Computed values

A random distribution of Mg on the Al sublattice of CuAl2 (space group I4/mcm, tetragonal) (6.2 per 100 lattice sites, or 9% of the Al sites, atoms at rest, averaged over directions) was studied in PBEsol + Kubo-Greenwood, where its ρ0 equals 11.2 μΩ·cm and its residual resistivity per unit defect concentration equals 1.8 μΩ cm per % of sites. Within PBEsol + Kubo-Greenwood, randomly distributed O interstitials in VSi2 (space group P6_222, hexagonal) (12.2 per 100 lattice sites, begun with parallel moments, atoms at rest, averaged over directions, two spin channels in parallel) (remark: not checked against measurements; spin mixing could raise it; the true value may be far higher, owing to localization; the host has few or slow carriers, so it may be off severalfold; the interstitials may not be on their most stable site; another site could change it twofold or more) is found to have a ρ0 of 308 μΩ·cm and a residual resistivity per unit defect concentration of 25 μΩ cm per % of sites. Randomly distributed Al vacancies in Ti3Al (space group P6_3/mmc, hexagonal) (6.2 per 100 lattice sites, or 25% of the Al sites, atoms at rest, averaged over directions) was studied in PBEsol + Kubo-Greenwood (remark: unreliable and perhaps mostly an artifact, as the method gives even the perfect crystal a sizable resistivity; the host has few or slow carriers, so it may be off severalfold; the lattice partly rebuilt itself on relaxing; a cell changed shape, which a film might not allow; not fully relaxed), where its ρ0 equals 153 μΩ·cm and its residual resistivity per unit defect concentration equals 24 μΩ cm per % of sites. Randomly distributed O interstitials in Ni3Al (space group Pm-3m, cubic) (12.0 per 100 lattice sites, begun with parallel moments, atoms at rest, averaged over directions, two spin channels in parallel) was studied in r²SCAN + Kubo-Greenwood on PBEsol geometries (remark: not checked against measurements; spin mixing could raise it; any ferromagnetism of this host is weak, and may not be real; this functional tends to overestimate metals' moments), where its ρ0 equals 150 μΩ·cm and its residual resistivity per unit defect concentration equals 12 μΩ cm per % of sites. Within LDA + Kubo-Greenwood on PBEsol geometries, a random distribution of Cl on the Ni sublattice of NiAl (space group Pm-3m, cubic) (6.1 per 100 lattice sites, or 12% of the Ni sites, atoms at rest, averaged over directions) (remark: many defects may have changed form on relaxing) is found to have a ρ0 of 94.5 μΩ·cm and a residual resistivity per unit defect concentration of 15 μΩ cm per % of sites. Within LDA + Kubo-Greenwood on PBEsol geometries, amorphous Ni3Si (melt-quenched, begun with parallel moments, atoms at rest, two spin channels in parallel) (remark: the same calculation in PBEsol missed its lab check on glasses; spin mixing could raise it; one sample is partly crystalline; a learned potential made the glass) is found to have a zero-temperature resistivity of 88.1 μΩ·cm. A random distribution of Ta on the Ir sublattice of Ir (space group Fm-3m, cubic) (12.0 per 100 lattice sites, atoms at rest, averaged over directions) was studied in LDA + Kubo-Greenwood on PBEsol geometries (remark: spin-orbit coupling, which is left out, would probably raise it), where its ρ0 equals 37.0 μΩ·cm and its residual resistivity per unit defect concentration equals 3.1 μΩ cm per % of sites. Within PBEsol + Kubo-Greenwood, a random distribution of Pt on the Rh sublattice of Rh (space group Fm-3m, cubic) (5.8 per 100 lattice sites, atoms at rest, averaged over directions) (remark: the extrapolation to zero broadening is over 20% unsure; may be somewhat high, as the method gives the perfect crystal a resistivity too; spin-orbit coupling, which is left out, would probably raise it) is found to have a ρ0 of 1.3 μΩ·cm and a residual resistivity per unit defect concentration of 0.23 μΩ cm per % of sites. Within LDA + Kubo-Greenwood on PBEsol geometries, randomly placed Ru atoms on Al sites in Ru2Al3 (space group I4/mmm) (12.0 per 100 lattice sites, or 20% of the Al sites, begun with parallel moments, atoms at rest, averaged over directions, two spin channels in parallel) (remark: spin mixing could raise it; a cell changed shape, which a film might not allow) is found to have a ρ0 of 245 μΩ·cm and a residual resistivity per unit defect concentration of 20 μΩ cm per % of sites. Within LDA + Kubo-Greenwood on PBEsol geometries, a random distribution of Rh on the Ru sublattice of Ru (space group P6_3/mmc, hexagonal) (25.0 per 100 lattice sites, atoms at rest, averaged over directions) is found to have a ρ0 of 10.1 μΩ·cm and a residual resistivity per unit defect concentration of 0.40 μΩ cm per % of sites. Within PBEsol + Kubo-Greenwood, randomly placed Sn atoms on Al sites in Al (space group Fm-3m) (12.0 per 100 lattice sites, atoms at rest, averaged over directions) is found to have a ρ0 of 3.5 μΩ·cm and a residual resistivity per unit defect concentration of 0.29 μΩ cm per % of sites.